DFT results

CrCa2PO7 (Cm), neutral v_Ca, 33-atom cell; HISS; computed highest occupied to lowest unoccupied eigenvalue gap 1.677 eV; net spin magnetisation per cell 1 μ_B; highest spin moment of any atom 0.812 μ_B
NiCuAl2 (Fm-3m), (110) surface, 10.3 Å film; r²SCAN+rVV10; computed bandgap 0.00 eV
RhNiAl2, (110) film, about 12 Å thick, with Ti for the outermost Al; GGA-PBEsol (remark: doubtful); electronic density of states near the Fermi level (within about 0.2 eV) 0.616 states/eV per atom
In7N2P2Sb3 (R3m), neutral v_In (site 1 of 7), 42-atom cell, from the pure elements; PET-OMAD-S (machine-learned potential); defect formation energy -0.34 eV
ordered In0.25Ga0.75S (R3m), neutral In_S (site 2 of 4), 32-atom cell, from the pure elements; LDA (remark: doubtful: it includes the strain energy of another functional's geometry); defect formation energy 2.86 eV
Pd2Au4InSn7 (P1); r²SCAN; electronic density of states near the Fermi level (within about 0.4 eV) 0.350 states/eV per atom
SrLiAs (Pnma), (0 1 0) surface, 4.5 Å film; BEEF-vdW (remark: doubtful: it includes the strain energy of another functional's geometry); surface energy γ 0.75 J/m2
Ti2CaO4 (Cmcm), Mg_Ca, 1 in 6; PBEsol+DMFT; largest long-lived d-shell local moment in the paramagnetic state 0.256 μ_B; largest instantaneous d-electron local moment 1.346 μ_B
ordered Ta0.5Nb0.5Mo (P4/mmm), W_Mo, 6.25% W; r²SCAN; electronic density of states near the Fermi level (within about 0.4 eV) 0.681 states/eV per atom
rhombohedral molybdenum diboride, Sc_Mo, 1 in 8; GGA-PBEsol; substitutional energy -0.55 eV
Ba2HfZrF12 (C222); GGA-PBEsol; ΔH_f -3.86 eV/atom
Au14MnMg (P4/mmm), neutral H_i, 32-atom cell; GGA-PBEsol; electronic density of states near the Fermi level (within about 0.4 eV) 0.339 states/eV per atom; spin polarization P close to the Fermi level -17.13 %; net spin magnetisation per cell 8.828 μ_B; highest spin moment of any atom 4.158 μ_B
ZrIn2Se3 (P2_1/m), sheet, 1 layer; rVV10; EA 3.95 eV
triplatinum tetroxide (Pm-3n), (1 1 1) surface, 8.1 Å film; LDA; electronic density of states near the Fermi level (within about 0.2 eV) 0.882 states/eV per atom
Pu (Fddd), (010) surface, 12.4 Å film; MS-B86bl; work function φ 2.90 eV
Ti2WCu4Al (P21/m), (010) surface, 8.4 Å film; HSE; electronic density of states near the Fermi level (within about 0.2 eV) 0.372 states/eV per atom
Ba4IrO6 (R-3c), Sb substituting for Ir, 1 in 4; HSE; computed largest E_g near the Fermi energy 2.282 eV; computed highest occupied to lowest unoccupied eigenvalue gap 0.355 eV; net spin magnetisation per cell 2 μ_B; highest spin moment of any atom 1.018 μ_B
A-type diterbium trioxide, (0001) surface, 5.8 Å film; HSE; ionization potential 6.49 eV
ordered Cs0.5Rb0.5CdAs (P4mm); r²SCAN; volume per atom 31.0 Å³/atom
Cu2AgNi (I4/mmm), (1 0 0) surface, 5.6 Å film; HISS (remark: doubtful); electronic density of states near the Fermi level (within about 0.2 eV) 0.232 states/eV per atom
ordered Ge0.875Si0.125 (Pm), neutral v_Ge (site 2 of 7), 32-atom cell, Si-rich; LDA (remark: doubtful: it includes the strain energy of another functional's geometry); defect formation energy 2.58 eV
Rh3Te8 (R-3), I_Te (4-fold site), 1 in 24; OFR2; electronic density of states near the Fermi level (within about 0.4 eV) 0.325 states/eV per atom
NbTiHf3N5 (R3m), neutral v_Hf (site 1 of 3), 40-atom cell; AM05; electronic density of states near the Fermi level (within about 0.4 eV) 0.316 states/eV per atom
PdSrF6 (R-3m), S_F, 1 in 24; B3LYP; computed largest E_g near the Fermi energy 2.598 eV; computed highest occupied to lowest unoccupied eigenvalue gap 2.598 eV; net spin magnetisation per cell 1 μ_B; highest spin moment of any atom 0.645 μ_B
ordered Mg0.25Hg0.75Te (R3m), (11-20) surface, 6.9 Å film; GGA-PBEsol; ionization potential 5.05 eV
Pd3Co4Fe3 (P3m1); GGA-PBEsol; electronic density of states near the Fermi level (within about 0.4 eV) 1.108 states/eV per atom; spin polarization P close to the Fermi level -57.43 %; highest spin moment of any atom 2.696 μ_B
TiSn3S2Se6 (P3m1), Al substituting for Ti, 1 in 4; r²SCAN+D3(BJ); substitutional energy 1.94 eV
Zn5NiTi2 (I4/mmm), (1 0 0) surface, 9.6 Å film; GGA-PBEsol; surface energy γ 1.68 J/m2
Ca2LaBiO6 (R-3); GGA-PBEsol; volume per atom 15.2 Å³/atom
ordered RuPdSb0.25As0.75 (P-43m); r²SCAN; polycrystalline shear wave velocity 2.484 km/s; Debye temperature from elastic wave velocities 326.6 K
Hf2TaS4Se2 (C2/m); r²SCAN+D3(BJ); ΔH_f -1.53 eV/atom
La4P3F (Cmmm), Se substituting for P (site 2 of 2), 1 in 12; r²SCAN (remark: doubtful: the cells may differ in a second way, such as a distortion that only some of them made, so their differences needn't come from the stated change); electronic density of states near the Fermi level (within about 0.4 eV) 0.434 states/eV per atom